First-principles data

| crystal | space group | case | theory | remark | result |
|---|---|---|---|---|---|
| SiO<sub>2</sub> film on the Si(001) substrate | - | O atom (bonded to 2 Si at 1.60 to 1.66 Å with an angle of 136°; 3.4 Å from the defect's centre; 0.6 Å into the Si from the interface) at a Si dangling bond (backed by three Si, a model of the Pb1 centre) with As in place of the Si (charge 0; 0.5 Å into the Si from the interface) in a stack | HSE06 ΔSCF | atoms' shifts narrowly missed their lab check; one small model of the interface | O 1s CLS vs. the same atom with the defect absent 0.06 eV |
| antiferrodistortive SrTiO<sub>3</sub> | - | Re at the Ti position (Re<sub>Ti</sub>), charge +3, atom: O with 1 Re at 1.87 Å, 1 Ti at 2.13 Å and 4 Sr at 2.75 to 2.93 Å, 1.9 Å from the defect | PBEsol ΔSCF on r2SCAN geometries | such values missed their lab check; less sure, as charge may have moved towards the hole | O 1s core-level shift relative to the same site in the perfect crystal 0.88 eV; O 1s core-level binding energy shift relative to the average over O sites in the perfect crystal 0.88 eV |
| HfO<sub>2</sub>(001) (monoclinic, fluorinated, bridging F: 7.6 nm⁻²) | - | O atom (bonded to C, and to Hf of the surface) of intact adsorbed HCOOH, coverage = 0.95/nm2 | HSE06 ΔSCF on r2SCAN+rVV10 geometries | not checked against measurements; one of several forms of this termination; the surface is metastable, as it has a lower form | O 1s BE shift (reference: O attached to C in HCOOH vapor) -0.18 eV |
| amorphous ternary oxide containing gallium and zinc in a mole ratio of 1 to 5 | - | O atom (neighbours Zn at 1.95 Å (which has 4 O), Zn at 1.97 Å (4 O), Zn at 2.00 Å (4 O), Zn at 2.14 Å (4 O)), undefected host, quenched structure no. 5 | r2SCAN ΔSCF | not checked against measurements; a learned potential made the glass | O 1s XPS binding energy shift vs. the mean over O atoms in the defect-free film -0.19 eV |
| amorphous HfO<sub>2</sub> film on amorphous InGaZn<sub>4</sub>O<sub>7</sub> | - | O atom (bonded to 2 Zn at 1.97 to 2.04 Å and 1 In at 2.05 Å; 2.8 Å from the defect's centre; 5.5 Å into the amorphous InGaZn4O7 from the interface) at an O vacancy (charge +2; 5.5 Å into the amorphous InGaZn4O7 from the interface) in a stack | r2SCAN ΔSCF on HSE06 geometries | atoms' shifts narrowly missed their lab check; one small model of the interface; includes a wider rearrangement of the stack | O 1s BE shift (reference: mean peak position inside the amorphous InGaZn<sub>4</sub>O<sub>7</sub>, defect absent) 0.26 eV |
| TiN(001)/a-SiO<sub>2</sub>/TiN(001) stack with 1.7 extra O atoms per nm² | - | O atom (bonded to 1 Si at 1.59 Å and 1 Ti at 1.88 Å with an angle of 148°; 3.2 Å from the defect's centre; 2.1 Å into the amorphous SiO2 from the electrode's outer plane) at O on N's site (in the electrode's outer plane) in a stack | PBEsol ΔSCF on r2SCAN geometries | atoms' shifts narrowly missed their lab check; one small model of the interface; the shift's zero is unsure by a few tenths of an eV | O 1s core-level shift relative to the mean binding energy 3 to 5.5 Å from the metal in defect-free amorphous SiO<sub>2</sub> -1.69 eV; initial-state term of ΔE<sub>B</sub>(O 1s) relative to the mean E<sub>B</sub> at 3–5.5 Å from the metal in defect-free amorphous SiO<sub>2</sub> -0.55 eV; final-state term of ΔE<sub>B</sub>(O 1s) relative to the mean E<sub>B</sub> at 3–5.5 Å from the metal in defect-free amorphous SiO<sub>2</sub> -1.14 eV |
| amorphous HfO<sub>2</sub> film on amorphous In<sub>3</sub>GaZn<sub>2</sub>O<sub>8</sub> | - | O atom (bonded to 2 Al at 1.78 to 1.82 Å and 1 Zn at 1.88 Å; bonded to the added Al; 1.2 Å into the amorphous HfO2 from the interface) at an O vacancy with 2 Al in place of 2 Hf beside it (charge 0; 1.1 Å into the amorphous HfO2 from the interface) in a stack | r2SCAN ΔSCF on HSE06 geometries | atoms' shifts narrowly missed their lab check; one small model of the interface; includes a wider rearrangement of the stack; atoms move off their sites | O 1s BE shift (reference: mean peak position inside the amorphous HfO<sub>2</sub>, defect absent) -0.06 eV |
| beta-Ga<sub>2</sub>O<sub>3</sub> | - | Ti at the Ga position adjacent to a Ga vacancy defect (Ti<sub>Ga</sub>–Vac<sub>Ga</sub>), charge -2, on the Ga site with 4 O at 1.84 to 1.87 Å, atom: O with 3 Ga at 1.89 to 1.94 Å, 2.0 Å from the defect | HSE06 ΔSCF on r2SCAN geometries | such values missed their lab check | O 1s core-level shift relative to the same site in the perfect crystal -1.94 eV; O 1s core-level binding energy shift relative to the average over O sites in the perfect crystal -1.84 eV |
| HfZrO<sub>4</sub> | Pc | N at the O position adjacent to Sc at the Hf position (N<sub>O</sub>–Sc<sub>Hf</sub>), polar orthorhombic phase, Hf and Zr in alternate (001) planes, charge +2, on the O site with 2 Hf at 2.04 to 2.13 Å and 1 Zr at 2.17 Å, atom: O with 1 N at 1.47 Å, 1 Sc at 2.12 Å, 1 Zr at 2.31 Å and 1 Hf at 2.64 Å, 1.5 Å from the defect | HSE06 ΔSCF on r2SCAN geometries | such values missed their lab check | O 1s core-level shift relative to the same site in the perfect crystal 2.28 eV; O 1s core-level binding energy shift relative to the average over O sites in the perfect crystal 2.04 eV |
| amorphous HfO<sub>2</sub> film on amorphous Al<sub>2</sub>O<sub>3</sub> | - | O atom (bonded to 4 Hf at 2.00 to 2.37 Å; 2.2 Å from the defect's centre; 2.2 Å into the amorphous HfO2 from the interface) at an O vacancy (charge 0; 0.5 Å into the amorphous HfO2 from the interface) in a stack | HSE06 ΔSCF | atoms' shifts narrowly missed their lab check; one small model of the interface | O 1s BE shift (reference: mean peak position inside the amorphous HfO<sub>2</sub>, defect absent) 0.86 eV |
| amorphous mixed oxide of indium, gallium and zinc in the atomic proportions 5:1:6 | - | O atom (neighbours Zn at 1.90 Å (which has 4 O), In at 2.13 Å (6 O), In at 2.17 Å (6 O), In at 2.40 Å (6 O)), undefected host, quenched structure no. 7 | LAK ΔSCF on r2SCAN geometries | not checked against measurements; a learned potential made the glass | O 1s XPS binding energy shift vs. the mean over O atoms in the defect-free film -0.17 eV |
| amorphous mixed oxide of indium, gallium and zinc in the atomic proportions 1:4:1 | - | O atom (of a hydroxyl; neighbours Ga at 1.97 Å (which has 5 O), Ga at 2.08 Å (5 O), Ga at 2.11 Å (5 O); H at 0.990 Å; 0.99 Å from the defect) at interstitial H (charge -1; as a hydroxyl; nearest metals Ga at 2.3 Å, Ga at 2.5 Å, Ga at 2.5 Å, Ga at 2.6 Å and Ga at 2.7 Å) | LAK ΔSCF on r2SCAN geometries | a learned potential made the glass; it may ionize in a larger cell; metals trap two of the electrons, and in HSE06 such forms are almost never as stable as charge +1; without the cell's charged background, about 0.2 eV higher per unit of positive charge | O 1s XPS binding energy shift vs. the mean over O atoms in the defect-free film 1.35 eV |
| amorphous Al2O3 on β-Ga2O3(-201) | - | O atom (bonded to 3 Al at 1.76 to 1.83 Å; 2.9 Å from the defect's centre; 3.3 Å into the amorphous Al2O3 from the interface) at an O vacancy with added H (charge +3; 1.6 Å into the amorphous Al2O3 from the interface) in a stack | PBEsol ΔSCF on HSE06 geometries | atoms' shifts narrowly missed their lab check; one small model of the interface; the glass has partly ordered; includes a wider rearrangement of the stack; atoms move off their sites; the passivant doesn't stay bonded at the defect | O 1s CLS vs. the same atom with the defect absent 1.14 eV; initial-state part of the defect-induced O 1s BE shift (same atom, with vs. without the defect) 0.85 eV; final-state relaxation contribution to the O 1s BE shift vs. the same atom with no defect 0.29 eV |
| monoclinic ZrO<sub>2</sub> | - | C at the O position adjacent to La at the Zr position (C<sub>O</sub>–La<sub>Zr</sub>), charge +3, on the O site with 3 Zr at 2.05 to 2.16 Å, atom: O with 1 C at 1.32 Å, 2 Zr at 2.30 to 2.32 Å and 1 La at 2.46 Å, 1.3 Å from the defect | PBEsol ΔSCF on r2SCAN geometries | such values missed their lab check | O 1s core-level shift relative to the same site in the perfect crystal 3.27 eV; O 1s core-level binding energy shift relative to the average over O sites in the perfect crystal 3.04 eV |
| Ru(0001)-p(2×2)-O (θ = 1/4, hcp sites) | - | O atom (bonded to C and Si) of intact adsorbed Si(nPr)(OMe)3, coverage = 0.57/nm2 | PBEsol ΔSCF on r2SCAN+rVV10 geometries | not checked against measurements | core-level O 1s binding-energy shift (relative to O bonded to C and Si in gaseous Si(nPr)(OMe)3, after adding the adsorbate-free surface's work function) 0.13 eV |
| low-density a-InGaZnO<sub>4</sub> model with ρ = 4.75 g·cm⁻³ | - | O atom (neighbours Ga at 1.84 Å (which has 4 O), In at 2.12 Å (3 O), Zn at 2.13 Å (4 O), In at 2.21 Å (6 O); 3.18 Å from the defect) at an O vacancy holding one H (charge -1; as H on metal; the missing O was bonded to 3 In; nearest metals In at 1.7 Å, In at 1.7 Å, In at 2.2 Å, Zn at 3.1 Å and Zn at 3.3 Å) | HSE06 ΔSCF on r2SCAN geometries | not checked against measurements; a learned potential made the glass; it may ionize in a larger cell; metals trap two of the electrons, and in HSE06 such forms are almost never as stable as charge +1; without the cell's charged background, about 0.2 eV higher per unit of positive charge | O 1s XPS binding energy shift vs. the mean over O atoms in the defect-free film -0.55 eV |